monoclinic Cd<sub>2</sub>Hg<sub>2</sub>ZnSe<sub>3</sub>S<sub>2</sub> [Cm, #8] by HSE → computed direct band gap 1.000 eV
cubic Ni<sub>7</sub>Cd [Fm-3m, #225] by TM → N(E) within ~0.2 eV of E<sub>F</sub> 1.166 states/eV per atom, spin polarization P close to the Fermi level -69.60 %, max. atomic spin moment m<sub>s</sub> 0.629 μB
rhombohedral HfTa<sub>2</sub>CrC<sub>3</sub> [R3m, #160] by BEEF-vdW (remark: doubtful: it includes the strain energy of another functional's geometry) → formation energy -0.45 eV per atom
rhombohedral SnSbAs<sub>2</sub> [R3m, #160] by rVV10 → formation energy 0.05 eV per atom
triclinic Mg<sub>2</sub>Zn<sub>3</sub>Se<sub>2</sub>O<sub>3</sub> [P1, #1] by MACE-MPA-0 (machine-learned potential) (remark: without LO-TO splitting) → maximum zone-center phonon frequency (no LO-TO splitting) 462 cm⁻¹
hexagonal Y<sub>2</sub>O<sub>3</sub> [P-3m1, #164], -1% uniaxial strain along [11-20] by HSE → computed E<sub>g</sub> 5.77 eV; vs measured: unstrained Y2O3 (Ia-3): band gap = 5.6 eV (approximate value)
trigonal Ta<sub>2</sub>VSnSe<sub>8</sub> [P3m1, #156], -3% uniaxial strain along [11-20], other dimensions held by BEEF-vdW → N(E) within ~0.4 eV of E<sub>F</sub> 0.475 states/eV per atom, spin polarization P close to the Fermi level 29.88 %, max. atomic spin moment m<sub>s</sub> 1.278 μB
Ir4Mn [C2/m], at 2 GPa by r²SCAN → volume 14.0 Å³ per atom
Al7N3As3Sb [Imm2] by PET-OMAD-S (machine-learned potential) → bulk elastic modulus 103 GPa
tetragonal LaCe<sub>2</sub>SnO [P4/mmm, #123] by r²SCAN (remark: doubtful) → VRH shear modulus G 34.68 GPa, Young's modulus E in the Hill approximation 89.11 GPa, second-order elastic constant C<sub>11</sub> 122.0 GPa, second-order elastic constant C<sub>12</sub> 37.42 GPa, second-order elastic constant C<sub>13</sub> 45.77 GPa, second-order elastic constant C<sub>33</sub> 119.4 GPa
cubic TiCoCuZn [F-43m, #216] by r²SCAN → volume 12.9 Å³ per atom
tetragonal MoNi<sub>2</sub>Ga [P4/mmm, #123] by RPA@r²SCAN → formation energy -0.17 eV per atom